HSE06 gives C21H40N8O11 in P1 a theoretical electronic band gap of 5.94 eV.
r2SCAN gives intermetallic TiV4W in F-43m, #216 a theoretical electronic band gap of 0.00 eV.